| Crystal | Symmetry | System | Theory | Calculated E_g [eV] |
|---|---|---|---|---|
| MgGeNP | P3m1, no. 156 | - | HSE06@PBE | 2.15 |
| Ruddlesden-Popper barium orthostannate | I4/mmm, no. 139 | +3% biaxial strain in the (110) plane, other dimensions held | GGA-PBEsol | 2.36 |